First-principles data

## orthorhombic V2Fe [Fmmm]
MS1 results
net magnetization: 0.22 μB/atom

## AlBP2 [R3m], at 6 GPa
optB88-vdW results
calculated Eg^dir: 1.643 eV

## tetragonal LaOsSi3 [I4mm], -2% (001) biaxial strain
r2SCAN meta-GGA results
density of states N(E) averaged over approximately EF ± 0.2 eV: 0.354 states/eV per atom
strain-induced change in total energy: 10.34 meV/atom
direction-averaged in-plane stress σip (positive for tension): -4.707 GPa

## MgCdHg2Te4 [P3m1]
r2SCAN-L results
ΔHf: -0.44 eV per atom